DFT results

## KBiCo₂O₆ (space group C2/m), NSP calculation
r²SCAN results
volume: 15 Å³/atom

## Ti2CCl2 (space group R-3m)
r²SCAN+rVV10 results
barrier to sliding: 1.18 meV/Å²